Calculated properties

Within PBEsol, O transport along the Σ9 (221) symmetric [11̄0]-tilt grain boundary in face-centered cubic Ag (remark: the same calculation in r2SCAN missed its lab check) is found to have a diffusion barrier of interstitial O along [11̄0] of 0.18 eV and a diffusion barrier of interstitial O along [114̄] of 1.13 eV.

intergranular oxygen diffusion along the Σ3(112)[11̄0] symmetrical tilt boundary in fcc iridium was studied in r2SCAN (remark: this method missed its lab check), where its diffusion barrier of interstitial O along [11̄0] equals 1.17 eV and its diffusion barrier of interstitial O along [111̄] equals 1.84 eV.

O diffusion along the coincidence interface of Rh(111) with N-terminated wurtzite AlN(000-1) (commensurate 4:3 interface supercell, rotated 30°, AlN strained -0.1%/-0.1%) was studied in PBEsol (remark: the same calculation in r2SCAN missed its lab check; an idealized interface; metastable, as the host can rebuild around the defect), where its diffusion barrier of interstitial O along [1̄01] equals 0.85 eV and its diffusion barrier of interstitial O along [12̄1] equals 0.85 eV.

O diffusion along the Σ7 (321)[-111] symmetric tilt grain boundary in bcc Mo was studied in r2SCAN (remark: this method missed its lab check), where its diffusion barrier of interstitial O along [1̄11] equals 0.46 eV and its diffusion barrier of interstitial O along [14̄5] equals 2.52 eV.